With transition-state theory on r²SCAN+rVV10, we obtain for the reaction SiHCl3(g) → SiCl3* + H* (dissociative adsorption; SiCl3 goes to the Si rest atom and H to the Si adatom) at an adatom and the nearest rest atom (bare Si and bare Si) on clean Si(111)-2×2 with adatoms (1.54 nm² supercell) (remark: this method missed its lab check on barriers; a barrierless path may exist) a log10 of the rate constant (s⁻¹) for reaction from the adsorbed state at 800 °C of 10.2 and a log10 of the rate constant (s⁻¹) for reaction from the adsorbed state at 1000 °C of 10.4.